DFT results

AgHg2AlSe4 [I-42m], interstitial H / the study of a defect in HSE06 (with r²SCAN+rVV10's lattice and size correction) / HSE06 formation energy of H_i⁺ at the VBM (H<sub>2</sub> gas reference): 0.35 eV